First-principles data

crystal; case; functional; substrate deformation energy E_def,sub [eV]; adsorbate distortion energy [eV]; interaction energy of the deformed adsorbate and surface [eV]; nonlocal dispersion component of E_ads [eV]; adsorption ΔZPE [eV]; harmonic wavenumber of the highest-frequency adsorbate mode [cm^-1]
α-quartz SiO2(0001) (9.7 geminal silanols per nm²) with adsorbed GeH4; intact molecule, surface coverage 0.70 nm^-2; r²SCAN+rVV10; 0.00; 0.00; -0.21; -0.13; 0.03; 2179